Computed values

Within PBE+D3(BJ), trigonal In4TeSe2S (P3m1) is found to have an E_form of -0.43 eV per atom. hexagonal CePdAs (P63/mmc) was studied in PBEsol, where its E_form equals -1.09 eV per atom. Within LDA, tetragonal BaCaZr2O6 (P4/mmm) is found to have an E_form of -3.68 eV per atom. Within PBE, orthorhombic SnGeS3Se (Ima2) (remark: doubtful: it includes the strain energy of another functional's geometry) is found to have an E_form of -0.20 eV per atom. Within LDA, monoclinic HfSnCl8 (P2) is found to have an E_form of -1.56 eV per atom. Within PBE, double perovskite Ba2ZnReO6 is found to have an E_form of -2.15 eV per atom. Within PBE+U, Na2MgMn3O8 (R-3m) is found to have an E_form of -2.07 eV per atom. monoclinic In4Al2B2Sb3As5 (C2) was studied in PBEsol, where its E_form equals 0.05 eV per atom. Within LDA, monoclinic Sc3InN4 (P2/m) (remark: doubtful: it includes the strain energy of another functional's geometry) is found to have an E_form of -1.70 eV per atom. hexagonal Hf3Ti6Os4Co (P63/mmc) was studied in PBE, where its E_form equals -0.36 eV per atom. Within PBE, trigonal MnCoPd (P3m1) is found to have an E_form of 0.12 eV per atom. Within LDA, trigonal Al2B4N5P (P3m1) (remark: doubtful: it includes the strain energy of another functional's geometry) is found to have an E_form of -0.62 eV per atom.